Simulation summary

Q: What does RPBE//r2SCAN+rVV10 give for the etch step (*Ge)2Ge(OH)2 + H2O(g) → (*Ge)Ge(OH)3 + *GeH (H2O breaking the Ge-Ge back bond; once the site has reacted with 1 H2O) on Ge(100)-(2×1), with one H on each dimer atom (1.28 nm² cell) (remark: not checked against measurements)?
A: The pre-reaction adsorption energy (negative = favorable) is -0.22 eV and the energy of the product state with respect to the non-interacting reactants is 0.68 eV.